We ran rVV10 on tantalum-site titanium (Ti_Ta) (site 2 of 3) in TaSe2 in P-6m2 (1/16 substitution) and found that its density of states within about 0.4 eV of the Fermi level is 0.675 states/eV per atom.